monoclinic ordered Sc0.25In0.25Al0.5N (space group C2/m), +1.6% biaxial strain parallel to (100) | r²SCAN | lowest optical-branch frequency at the BZ center (negative for an imaginary mode) 164.1 cm^-1 | lattice thermal conductivity (κxx + κyy + κzz)/3 at 300 K 9.679 W/(m·K) | average lattice thermal conductivity of the isotopically pure crystal at 300 K 9.683 W/(m·K)
monoclinic KLaTi2O6 (space group C2/m) | r²SCAN | lowest optical-branch frequency at the BZ center (negative for an imaginary mode) 36.44 cm^-1 | mean high-frequency relative permittivity 3.490 | directionally averaged long-wavelength refractive index 1.868